Simulation summary

N12-SX run on AlB₂ [P6/mmm, No. 191] finished: electronic density of states near the Fermi level (within about 0.4 eV) = 0.107 states/eV per atom